Calculations on a single Ta adatom at a close-packed step of fcc Co(100) with RPBE (remark: the adatom is metastable, as it's lower once it enters or rearranges the surface) yield a nearest-neighbor Co distance at the step foot of 2.39 Å, a q_B at the foot of the step of 0.77 e and a Hirshfeld spin moment, absolute value, at the step's foot of 0.83 μB.
Calculations on a single Ru adatom on Ta(110) with Co in a quarter of its top layer with DFT (PBEsol) (remark: the adatom is metastable, as it's lower once it enters or rearranges the surface; it's partly embedded in the top layer; the added element's arrangement is assumed) yield a closest Co separation at the energetically most favourable adsorption site of 2.27 Å, an adatom z coordinate at its ground-state site, with the clean surface's topmost atom at z = 0 of 0.61 Å, a Bader charge at the most stable site of -1.00 e and an absolute Hirshfeld spin moment of the adatom at its most stable site of 0.00 μB.